First-principles data

reaction Ru(Me-amd)2(CO)2* → Ru(Me-amd)2(CO)* + CO* on Ru(0001) precovered with 5.0 O per nm², 1.59 nm² cell, Me-amd: N,N'-dimethylacetamidinate by rev-vdW-DF2 (remark: this method missed its lab check on clean surfaces' barriers) → transition-state energy relative to the adsorbed reactant 0.46 eV, transition-state energy referenced to the vapor-phase reactant -3.37 eV
the reaction H2O* → OH* + H* on Ir(211) precovered with 1.6 (Cp) per nm², 1.82 nm² cell by RPBE//rev-vdW-DF2 → transition-state energy relative to the adsorbed reactant 0.56 eV, E_TS − E(separately adsorbed products) 1.21 eV